Calculated properties

r2SCAN+rVV10 gives AlEt3 adsorbed on hydroxylated hexagonal La2O3(0001), with 10.0 OH per nm² (molecular adsorption, coverage 0.83 nm⁻²) (remark: one of several forms of this termination; the surface is metastable, as it has a lower form) a net Bader charge of the adsorbate of 0.00 e and a shift in the local vacuum level above the surface upon adsorption of 0.94 eV.
rev-vdW-DF2 predicts that CH2CNC adsorbed on Al-terminated RuAl(100) has a net Bader charge of the adsorbate of -1.10 e, an adsorption-induced work function change at a coverage of one adsorbate per 1.07 nm² of 0.20 eV and a highest adsorbate normal-mode frequency (harmonic approximation) of 3115 cm⁻¹.